According to WC, CFe₃ [#62] has a density of states N(E) averaged over approximately E_F ± 0.4 eV of 1.003 states/eV per atom, a spin polarisation of the electronic states near the Fermi level of -1.44 % and a largest atomic spin magnetic moment of 1.813 μB.
At the SevenNet-0 (machine-learned potential) level, O₆Pb₂TiZr [#123] (remark: without LO-TO splitting) shows a highest optical phonon frequency at Γ of 713 cm^-1.